First-principles data

## reaction Ni(Me-amd)2* → Ni(CH3NC(CH3)NCH2)(Me-amd)* + H* on Ni(111), Me-amd: N,N'-dimethylacetamidinate
r²SCAN+rVV10//rev-vdW-DF2 results
remark: the same calculation in rev-vdW-DF2 missed its lab check
activation barrier from the adsorbed reactant: 0.65 eV
energy of the transition state relative to the gas-phase reactant: -3.16 eV

## reaction Rh(C2H4)2(acac)* → Rh(C2H4)2* + acac* on Rh(111) precovered with 15.9 Zn per nm², 1.57 nm² cell, acac: acetylacetonate
r²SCAN+rVV10//rev-vdW-DF2 results
remark: the same calculation in rev-vdW-DF2 missed its lab check on clean surfaces' barriers; DFT didn't follow the whole path; the slab's lower magnetic state isn't used
activation barrier from the adsorbed reactant: 0.43 eV
energy of the transition state relative to the gas-phase reactant: -0.58 eV

## reaction Ni(dmap)2* → Ni(CH3N(CH3)CH2C(CH3)O)(dmap)* + H* on Ni/Si-terminated NiSi(111) precovered with 2.6 N(CH3)2 per nm², 1.54 nm² cell, dmap: 1-dimethylamino-2-propoxide
RPBE//rev-vdW-DF2 results
remark: the layer rearranges into a higher form than its reference, and a lower one may exist; a lower path, on which other bonds change too, may exist; the reactant is unbound in this method, so this means little
activation barrier from the adsorbed reactant: 2.47 eV

## reaction HfHCp(NH)Cl* → HfHCp(NH)* + Cl* on Hf/N-terminated HfN(100)
r²SCAN+rVV10//rev-vdW-DF2 results
remark: the same calculation in rev-vdW-DF2 missed its lab check
activation barrier from the adsorbed reactant: 0.26 eV

## reaction Ru(C6H6)(chd)* → Ru(cyclo[CH2CHCHCHCHCH])(C6H6)* + H* on Ru(10-15), chd: 1,3-cyclohexadiene
rev-vdW-DF2 results
remark: this method missed its lab check; an adsorbate's ring lies on the surface, and has nearly left its metal; DFT didn't follow the whole path
activation barrier from the adsorbed reactant: 0.42 eV

## reaction Ti(CH3)2(Cp)* → Ti(CH3)2* + (Cp)* on N/Ti-terminated TiN(100)
optB88-vdW//rev-vdW-DF2 results
remark: the same calculation in rev-vdW-DF2 missed its lab check; the saddle has no imaginary mode on a rigid slab
activation barrier from the adsorbed reactant: 1.61 eV

## decomposition of adsorbed Ru(CH3C(CH)C(CH2)CH3)(CO)3 to adsorbed Ru(CO)3 and CH3C(CH)C(CH2)CH3 species on the Al/Ru-terminated (110) surface of RuAl
r²SCAN+rVV10//rev-vdW-DF2 results
remark: the same calculation in rev-vdW-DF2 missed its lab check; the barrier may be far too high, as the path may not begin at the reactant's lowest pose; the slab's lower magnetic state isn't used
activation barrier from the adsorbed reactant: 1.05 eV

## MoSi2(110) surface step SiBrI2(a) → SiI2(a) + Br(a) (tetragonal phase, Mo/Si-terminated)
rev-vdW-DF2 results
remark: this method missed its lab check
activation barrier from the adsorbed reactant: 0.31 eV

## reaction O2* → 2 O* on Si-terminated Mo3Si(110) precovered with 17.0 O per nm², supercell area of 1.35 nm²
rev-vdW-DF2 results
remark: this method missed its lab check on clean surfaces' barriers; the surface itself rearranges; the layer rearranges into a lower form than its reference; an adsorbed state may be short-lived; it may split as it lands; the layer has a lower arrangement that the search missed; counts from the reactant's rearranged layer; the search may have missed a lower arrangement of the layer; may include a further rebuilding of the surface
activation barrier from the adsorbed reactant: 0.51 eV

## the reaction cyclo[CH(O)CHCHCH2CHCH]* → cyclo[CH(O)CHCHCHCHCH]* + H* on Ir(100)
r²SCAN+rVV10//rev-vdW-DF2 results
remark: the same calculation in rev-vdW-DF2 missed its lab check
activation barrier from the adsorbed reactant: 0.65 eV

## reaction SiHCl3* → SiHCl2* + Cl* on Si-terminated MnP-type RhSi(011) (axes b < a < c) precovered with 7.6 Cl per nm², supercell area of 1.58 nm²
RPBE//rev-vdW-DF2 results
remark: the layer rearranges into a higher form than its reference, and a lower one may exist; the reactant is unbound in this method, so this means little
activation barrier from the adsorbed reactant: 3.40 eV

## the reaction HCOOH* → COOH* + H* on Mo(110) precovered with 1.7 (CH3)3CN per nm², 1.75 nm² cell
r²SCAN+rVV10//rev-vdW-DF2 results
remark: the same calculation in rev-vdW-DF2 missed its lab check on clean surfaces' barriers
activation barrier from the adsorbed reactant: 0.34 eV
reverse activation barrier from the separately adsorbed products: 0.94 eV